DFT results

formula	system	method	remark	result
amorphous SiO2 with 4.1 OH/nm²	MoOF4 adsorbed on a full inhibitor layer of acetic acid (bound by AcOH + OH* → C2H3O2* + H2O; 3.4 per nm²), less one molecule per cell,, lateral cell area 1.45 nm², under 10 Pa of gas	transition-state theory on optB88-vdW//r2SCAN+rVV10	not checked against measurements; one patch of a glass that a learned potential made; the slab has a lower form; with estimated vibrations	common logarithm of the fraction of sites occupied by the intact molecule at equilibrium at 400 °C, disregarding reactions -6.2
amorphous InGaZnO4 with a low mass density of 5.24 g cm⁻³	Zn atom (neighbours O at 1.88, 1.92, 1.96 and 2.37 Å; nearest metal Ga at 2.90 Å), quenched structure 7, no defects	r²SCAN	not checked against measurements; a learned potential made the glass	initial-state Zn 1s core-level binding energy shift relative to the Zn average in the defect-free film 0.65 eV